First-principles data

crystal	space group	case	functional	work function [eV]
ScAu₄	I4/m	(110) surface plane	DFT-r2SCAN	4.8
Co3Ni	P63/mmc	(20-21) surface	DFT-r2SCAN	4.8